Computed values

[r2SCAN+rVV10] monoclinic Zn3TeSe2O4 [P2_1, no. 4]: mass density = 5.33 g/cm3, energy above the convex hull of competing phases = 72 meV/atom, energy of cohesion = 3.55 eV/atom
[r2SCAN] orthorhombic HfSn3 [Pmmm, no. 47]: volume per atom = 25.9 Å^3/atom
[r2SCAN linear response] tetragonal BaNdCuO2(BO3) [P4bm, no. 100]: magnon bandwidth from linear-response theory = 466 meV, Curie-Weiss temperature from linear response = -299 K, spin-wave velocity (linear response) = 143.5 km/s, mean-field T_N from linear-response exchange constants = 400 K
[r2SCAN+rVV10] hexagonal SnRu2Se4 [P6_3/mmc, no. 194] (remark: the magnetic order is undecided): total magnetic moment per atom = 0.07 μ_B/atom
[r2SCAN+U] monoclinic Cs3FeI3Br2F [Pc, no. 7]: formation energy per atom = -1.59 eV/atom
[r2SCAN+rVV10] monoclinic Cu2HgRuSe4 [P2_1, no. 4]: volume per atom = 19.5 Å^3/atom
[r2SCAN] MnCo2ZnAl4 [R-3m]: mass density = 5.65 g/cm3, energy above the convex hull of competing phases = 124 meV/atom, energy of cohesion = 3.82 eV/atom, density of states at the Fermi energy = 0.36 per eV per atom
[r2SCAN+rVV10] GeTeSe [P21/m], (20-1) surface: surface formation energy = 0.29 J m-2
[r2SCAN+DMFT at 600 K with a fixed double counting, paramagnetic] rhombohedral Fe7CoAlSn [R3m, no. 160], double counting: fixed, bands: r2scan, kelvin: 600: Eg (DMFT, paramagnetic) = 0.0 eV, max. long-lived local moment mz (DMFT, PM phase) = 2.45 μ_B, maximum DMFT instantaneous local moment √⟨m_z²⟩ = 2.69 μ_B
[r2SCAN] tetragonal Ca3LaNi2Co2N4 [P-4, no. 81]: volume per atom = 15.2 Å^3/atom
[r2SCAN+U+rVV10] Fe14O19(OH)4·H2O [C2]: maximum magnetic moment on an individual atom = 3.92 μ_B, spontaneous magnetization = 0.00 T, energy of the lowest non-ferromagnetic order relative to the ferromagnetic state = -245.2 meV per magnetic atom
[r2SCAN] orthorhombic BeB2N2 [Pnnm, no. 58]: formation energy per atom = -0.58 eV/atom
[r2SCAN] (210)-oriented monoclinic Rb3Li(BF4)4 surface [Pm, no. 6]: surface formation energy = 0.13 J m-2
[DD-RSH-CAM with spin-orbit coupling] monoclinic Rb3AsTeSeS2 [P2_1/c, no. 14]: calculated band-gap energy = 3.71 eV
[r2SCAN+rVV10] orthorhombic Ni3BiS [Pmma, no. 51]: formation energy per atom = -0.12 eV/atom
[r2SCAN] tetragonal BaLa3O3 [P4/nmm, no. 129]: formation energy per atom = -2.59 eV/atom
[r2SCAN] YMgAuO3 [R-3m]: formation energy per atom = -2.58 eV/atom
[r2SCAN+U] Ba2MnF7 [C2/c]: volume per atom = 15.5 Å^3/atom
[r2SCAN] orthorhombic SrBi2NiSe5 [Pnma, no. 62]: mass density = 6.73 g/cm3, energy above the convex hull of competing phases = 58 meV/atom, energy of cohesion = 3.42 eV/atom
[r2SCAN+U] orthorhombic BaCo2GeO6 [Cmcm, no. 63]: mass density = 5.42 g/cm3, energy above the convex hull of competing phases = -10 meV/atom
[r2SCAN+rVV10] trigonal Ge2TaSe4 [P3, no. 143]: volume per atom = 23.9 Å^3/atom
[vdW-DF3-opt2] rhombohedral RhSbS3 [R-3, no. 148]: volume per atom = 21.3 Å^3/atom
[r2SCAN] rhombohedral LiCa12Ni5Al2O24 [R32, no. 155] (remark: the magnetic order is undecided): total magnetic moment per atom = 0.11 μ_B/atom
[r2SCAN] rhombohedral Ag4TaSb3O12 [R3m, no. 160]: formation energy per atom = -1.41 eV/atom
[r2SCAN] orthorhombic Na4Mg4Pb3 [Immm, no. 71]: mass density = 4.81 g/cm3, energy of cohesion = 1.99 eV/atom, density of states at the Fermi energy = 0.07 per eV per atom
[r2SCAN] FeCoAl2 [Fm-3m], no spin: formation energy per atom = -0.33 eV/atom
[r2SCAN+rVV10] trigonal Mn4Fe3Sb3 [P-3m1, no. 164]: mass density = 7.18 g/cm3, energy above the convex hull of competing phases = 111 meV/atom, energy of cohesion = 3.74 eV/atom, density of states at the Fermi energy = 0.60 per eV per atom
[HSE06] triclinic Na8GeO3N2 [P1, no. 1]: calculated band-gap energy = 1.54 eV
[r2SCAN] orthorhombic ScTi3N5 [Cmcm, no. 63]: mass density = 4.67 g/cm3, energy of cohesion = 6.34 eV/atom, density of states at the Fermi energy = 0.033 per eV per atom
[r2SCAN+U] (011)-oriented monoclinic NiTeO4 surface [P2_1/c, no. 14]: surface formation energy = 1.07 J m-2
[r2SCAN] Co6ZnAl [P4/mmm]: mass density = 8.16 g/cm3, energy above the convex hull of competing phases = 54 meV/atom, energy of cohesion = 4.27 eV/atom, density of states at the Fermi energy = 0.61 per eV per atom
[r2SCAN] (112)-oriented tetragonal CuMnFeO4 surface [P4_122, no. 91]: ionisation energy = 5.89 eV